DFT results

Within PBE0-D3(BJ), gaseous GeMe is found to have an electric dipole moment of 0.81 D, an ε_HOMO of -4.76 eV, a calculated HOMO-LUMO separation of 2.12 eV, an E_ZPVE of 88.9 kJ mol⁻¹, a standard molar entropy at 298 K of 256 J/(mol K) and a calculated harmonic wavenumber of the strongest IR absorption band of 589 1/cm.